Simulation summary

## trigonal ordered GaAs0.5Sb0.5 (P3m1)
DFT (PBE) results
mean atomic volume: 26.9 Å^3/atom